Task: estimate the r²SCAN result for a (010)-oriented surface of orthorhombic Bi2S2Se (Immm) (t_film = 13.8 Å).
Answer: EA 4.28 eV

Q: What does r²SCAN give for a (100)-oriented surface of monoclinic HfTiS4 (P21) (t_film = 5.8 Å)?
A: The EA is 5.39 eV.

Q: What does N12-SX give for a (001)-oriented surface of tetragonal lanthanum orthotantalate (I41/a) (t_film = 8.6 Å)?
A: The EA is 1.79 eV.

Q: What does GGA-PBEsol give for a (010)-oriented surface of laurionite-type HPbOI (t_film = 4.2 Å)?
A: The EA is 2.78 eV.

Task: estimate the HSE result for a (11-20)-oriented surface of hexagonal KLiS (P63/mmc) (t_film = 4.2 Å).
Answer: EA 1.30 eV

Q: What does HSE give for a 2D sheet of orthorhombic FeGeOSe (Pca21) (2-layer slab) (remark: not the ground state; doubtful: the cells may differ in a second way, such as a distortion that only some of them made, so their differences needn't come from the stated change)?
A: The EA is 3.78 eV.

Q: What does r²SCAN give for a (001)-oriented surface of α-digallium tetrabromide (Pnna) (t_film = 5.0 Å)?
A: The EA is 3.08 eV.

Q: What does MGGAC give for a 2D sheet of rhombohedral Li2TeI6 (R-3) (2-layer slab)?
A: The EA is 4.24 eV.

Q: What does r2SCAN+SOC give for a (100)-oriented surface of monoclinic Cd3Zn3S4Se2 (C2) (t_film = 12.1 Å)?
A: The EA is 4.02 eV.

Task: estimate the LDA result for a (100)-oriented surface of tetragonal silver monochloride (P42/mnm) (t_film = 10.6 Å).
Answer: EA 5.19 eV
Measurements on AgCl (Fm-3m) find an electron affinity of 3 eV.

Task: estimate the LDA result for the (100) surface of AgGaO2 (Pna21) (5.5 Å film).
Answer: EA 5.39 eV

Q: What does GGA-PBEsol give for the (110) surface of Bi2Ge2O7 (C2/m) (5.7 Å film)?
A: The EA is 3.84 eV.